Computed values

| compound | symmetry | method | result |
|---|---|---|---|
| tetragonal IrCuZnAl | #119 | r2SCAN | E_f -0.43 eV/atom |
| tetragonal Mg2LiInS4 | #121 | PBEsol | Debye temperature (elastic) 294.3 K |